Calculated properties

B3LYP-D4/C-PCM predicts that the first transition structure for hydrolytic scission of the Si-O bond of Si(OSiH3)F2-OSiH3, a molecular model of SiO2, in water (6 further explicit waters, in pure water, associative path; at this point: Si-O forms) has a Si-O distance (bond to the leaving group) of 1.613 Å, a magnitude of the imaginary frequency of 149 cm-1, a Si-O distance (forming bond) of 2.258 Å and an angle between the forming bond and the bond to the leaving group of 83 degrees.
PBEsol ΔSCF on HSE06+D3(BJ) geometries predicts that an Al atom (bonded to 4 O at 1.71 to 1.89 Å; 1.7 Å from the defect's centre; 2.0 Å into the amorphous Al2O3 from the interface) at an O dangling bond (backed by two Al) (charge -1; 1.3 Å into the amorphous Al2O3 from the interface) in a stack of a-Al2O3 on monolayer WSe2 (remark: atoms' shifts narrowly missed their lab check; one small model of the interface; the frozen core made Al's shifts 12% off in test molecules) has a core-level Al 2p binding-energy shift (relative to the same atom without the defect) of -1.12 eV, an initial-state part of the Al 2p shift (relative to the same atom without the defect) of -1.09 eV and a final-state (screening) part of the Al 2p shift (relative to the same atom without the defect) of -0.03 eV.
r2SCAN gives an O atom (bonded to 3 In and 1 Ga; 2.65 Å from the defect) at an O vacancy holding one H (charge -1; as H on metal; the missing O was bonded to 2 In and 1 Ga; nearest metals In at 1.6 Å, Ga at 1.8 Å, In at 2.2 Å, In at 3.5 Å and In at 3.5 Å) in non-crystalline In-Ga oxide of metal composition In:Ga = 2:1 (remark: such values missed their lab check; a learned potential made the glass; it may ionize in a larger cell; metals trap two of the electrons, and in HSE06 such forms are almost never as stable as charge +1) a quadrupole coupling C_Q of ¹⁷O of 2.21 MHz and a field-gradient asymmetry η of 0.77.
DD-r²SCAN gives carbon in an interstitial position in m-ZrO2 (net spin 0 μB at charge 0 and 1 μB at charge -1, in a metastable form at charge 0) (remark: one charge is never the lowest (negative U); a lower electronic state was found; the host also self-traps holes; such barriers missed their lab check, and real ones can be far lower) a Marcus capture barrier (hole capture at charge -1) of 1.07 eV.
DD-PBE0 on HSE06 geometries gives Bi on Ge's site next to a vacancy of Ge in diamond-cubic Ge [Fd-3m] (at the measured lattice, charge -2, spin 1/2, about Cs symmetry, nucleus: Ge with 4 Ge at 2.45 to 2.46 Å, 4.24 Å from the atom with the most spin, mean of 2 alike) (remark: probably depends on the cell's size; sensitive to the k-mesh; the isotropic part lacks core polarization) an isotropic ⁷³Ge hyperfine coupling a of -2.95 MHz and an axial ⁷³Ge hyperfine coupling b (A∥ = a + 2b) of -1.07 MHz.
r²SCAN+rVV10//rev-vdW-DF2 predicts that the reaction SiH2Cl2* → SiH2Cl* + Cl* on Co/Si-terminated CoSi(100) precovered with 13.7 Si per nm² (1.17 nm² cell) (remark: not checked against measurements; the slab's lower magnetic state isn't used) has a reaction energy (each species adsorbed separately) of -1.04 eV.
PBEsol ΔSCF on HSE06 geometries gives an O atom (bonded to 3 Zr at 2.06 to 2.13 Å; 2.6 Å from the defect's centre; 2.1 Å into the amorphous ZrO2 from the interface) at interstitial H (charge -1; 0.4 Å into the amorphous SiO2 from the interface) in a stack of amorphous ZrO2 on amorphous SiO2 (remark: atoms' shifts narrowly missed their lab check; one small model of the interface; includes a wider rearrangement of the stack) a core-level O 1s binding-energy shift (relative to the same atom without the defect) of -0.06 eV, an initial-state part of the O 1s shift (relative to the same atom without the defect) of -0.07 eV and a final-state (screening) part of the O 1s shift (relative to the same atom without the defect) of 0.01 eV.
HSE06 on r²SCAN geometries predicts that an O atom (bonded to 2 In and 2 Ga; 2.81 Å from the defect) at an O vacancy holding one H (charge -1; as H on metal; the missing O was bonded to 1 In, 2 Ga and 1 Zn; nearest metals Zn at 2.1 Å, In at 2.2 Å, Ga at 2.2 Å, Ga at 2.8 Å and Zn at 3.1 Å) in In-Ga-Zn oxide (amorphous, 1:4:1 metal atomic ratio) (remark: such values missed their lab check; a learned potential made the glass; it may ionize in a larger cell; metals trap two of the electrons, and in HSE06 such forms are almost never as stable as charge +1) has a quadrupole coupling C_Q of ¹⁷O of -2.42 MHz.
HSE06 at r²SCAN's lattice predicts that the complex formed by hydrogen in an interstitial position and selenium replacing arsenic in GaAs (charge 0, C3v symmetry, local vibrational mode: the 2nd highest of 2, a bend or wag of H across its bond to Ga, 2-fold degenerate) has a harmonic wavenumber (64-site cell, one k-point) of 729 cm-1.
PBEsol on r²SCAN geometries gives the recoil ejection of Cl from the surface of hydroxylated monoclinic HfO2(001), with 7.6 bridging OH per nm², then modified (OH replaced by Cl: 0.9 per nm²) (kick along the outward normal to the Cl atom, which has 2 Cl-Hf bonds to the surface and is outermost, 1.06 nm² cell at 0 K) (remark: not checked against measurements) a frozen-atom removal energy (to take neutral Cl far away with every atom frozen) of 5.50 eV.
r²SCAN+rVV10 gives the band of the antisymmetric Hf-N stretch of NH2 bonded to Hf (mixed with the rock of NH2 bonded to Hf; one mode per cell) at the reacting site after the step N-Hf(NH2)(NEtMe)2* + NH3 → N-Hf(NH2)2(NEtMe)* + HNEtMe (earlier: Hf(NEtMe)4 binds at N-H and loses NEtMe as HNEtMe, then NH3 replaces the grafted group's NEtMe with NH2, releasing HNEtMe) on β-Si3N4(0001) surface terminated with 6.0 NH2 and 6.0 NH per nm² (1.5 nm² cell) (remark: not checked against measurements; the product may have lower forms; less sure, as it couples to atoms that were held) an infrared intensity (per cell, field normal to the surface) of 0.0 km/mol.
r²SCAN+rVV10 on rev-vdW-DF2 geometries predicts that an ordered monolayer of the carboxylic acid C7H5F9O2 (R-COOH → RCOO* + ½ H2, R = 1H,1H,2H,2H-perfluorohexyl) on bare Ta(110) (remark: not checked against measurements; a small difference, which magnifies errors; at one density or more, a carboxylate has bent over, and binds through its carbon too) has a reaction energy per added molecule (on going from 2.61 to 3.26 per nm², negative if favourable) of -5.5 eV and a reaction energy per added molecule (on going from 3.26 to 3.72 per nm², negative if favourable) of -2.7 eV.
rev-vdW-DF2 gives the surface reaction H2(ads) → 2 H(ads) on Rh(211) with 2.2 preadsorbed EtCp ligands per nm² (1.78 nm² cell) (remark: this method missed its lab check on clean surfaces' barriers; the layer rearranges into a higher form than its reference, and a lower one may exist; the search may have missed a lower arrangement of the layer; it binds differently on the clean surface; the clean surface's cell may differ in width) an energy of the transition state less that on the clean surface, both relative to the gas of 0.53 eV.
rev-vdW-DF2 gives the reaction Ta((CH3)3CN)* → Ta* + (CH3)3CN* on Al-terminated Al3Ta(110) precovered with 17.2 Al per nm² (1.4 nm² cell) (remark: this method puts whole depositions too far uphill; the surface itself rearranges; the layer rearranges into a higher form than its reference, and a lower one may exist; an adsorbed state may be short-lived) a reaction energy (each species adsorbed separately) of 0.36 eV.
PBEsol predicts that a perovskite BaZrO3 supercell of 8 formula units with 2 Ba replaced by Na and 1 O removed (lowest arrangement found, stress-free, space group Pmm2, pseudocubic axes a ≤ b ≤ c) (remark: not checked against measurements; includes local shifts around the defects) has a mean polar displacement of Zr along a of 0.022 Å, a mean polar displacement of Zr along b of 0.000 Å and a mean polar displacement of Zr along c of 0.000 Å.
PBEsol with a finer k-mesh on r²SCAN+rVV10 geometries predicts that a T-phase (P4mm) BaTiO3 (001) layer between two grounded Pt (001) contacts (17 cation planes thick, ending in TiO2, fcc Pt strained to fit the film, abrupt single-domain model, with Nb in place of all the outermost cations at its top interface, polarized toward the top interface, reached by spontaneous reversal from the opposite polarity) (remark: the same calculation in HSE06 missed its lab check) has an electron barrier (interface that the polarization points away from) of 0.30 eV, an electron barrier (interface that the polarization points toward) of 0.51 eV, a hole barrier (interface that the polarization points away from) of 1.53 eV and a hole barrier (interface that the polarization points toward) of 1.32 eV.